Calculated properties

gas-phase fragmentation of CF3CH=CHF into CF3CHCF and atomic hydrogen, parent molecule: (E)-1,3,3,3-tetrafluoropropene by ωB97M-V//ωB97X-D3(BJ) (remark: not checked against measurements) => dissociation energy at 0 K 4.87 eV
reaction Ru(C2H4)(CO)4(g) → Ru(CO)4(g) + C2H4(g) by ωB97M-V//ωB97X-D3(BJ) (remark: not checked against measurements) => dissociation energy at 0 K 1.24 eV
the gas-phase dissociation Rh(SiH3)(CO)4 → Rh(SiH3)(CO)3 + CO by ωB97M-V//ωB97X-D3(BJ) (remark: not checked against measurements) => dissociation energy at 0 K 0.66 eV
gas-phase dissociation MoCl5(OMe2) → MoCl5 + Me2O by B2GP-PLYP-D3(BJ)//ωB97X-D3(BJ) (remark: not checked against measurements) => dissociation energy at 0 K 0.72 eV
the gas-phase dissociation EtNH2 → NHEt + H, parent molecule: ethylamine by r²SCAN-D4//ωB97X-D3(BJ) (remark: not checked against measurements) => dissociation energy at 0 K 3.97 eV
reaction PHCl(g) → PH(g) + Cl(g) by r²SCAN-D4//ωB97X-D3(BJ) (remark: not checked against measurements) => dissociation energy at 0 K 3.38 eV
reaction ReI3(g) → ReI2(g) + I(g) by PBE0-D3(BJ)//ωB97X-D3(BJ) (remark: not checked against measurements) => dissociation energy at 0 K 2.22 eV
gas-phase dissociation Hf(NMe2)3(OMe) → Hf(NMe2)3 + OCH3 by PBE0-D3(BJ)//ωB97X-D3(BJ) (remark: not checked against measurements) => dissociation energy at 0 K 5.05 eV